Task: estimate the GGA-PBEsol result for Ga₆InP₇ [I4̄m2].
Answer: second-order elastic constant C13 59.20 GPa, second-order elastic constant C33 128.3 GPa, second-order elastic constant C44 61.59 GPa, Poisson's ratio νH in the Hill approximation 0.251, Vickers hardness HV from an empirical formula 7.373 GPa and longitudinal sound speed in the polycrystalline material 5.864 km s⁻¹

Task: estimate the optB86b-vdW result for AgAl₅ [P1̄].
Answer: V/N 16.5 Å3/atom

Q: What does SCAN+rVV10 give for BaCdTe₂ [I4̄m2]?
A: The E_form is -1.15 eV per atom.

Q: What does r²SCAN give for B2 CuPd [Pm3̄m]?
A: The N(E) within ~0.4 eV of EF is 1.065 states/eV per atom.

Task: estimate the MS2 result for IrInS [Pmn21].
Answer: V/N 18.1 Å3/atom

Task: estimate the PET-OMAD-S+D3(BJ) (machine-learned potential) result for beta-InSe [P63/mmc].
Answer: V/N 27.5 Å3/atom

Task: estimate the GGA-PBEsol result for Al₂CoCu [P4/mmm].
Answer: N(E) within ~0.4 eV of EF 0.413 states/eV per atom, spin polarization around the Fermi energy 1.27 %, highest zone-center phonon frequency of the computed cell 368.0 cm-1 and max. atomic spin moment ms 0.393 μ_B

Q: What does OFR2 give for NbNi₂Si₂ [I4/mmm] (at the lattice parameters of ZrNi₂Si₂)?
A: The N(E) within ~0.2 eV of EF is 0.567 states/eV per atom.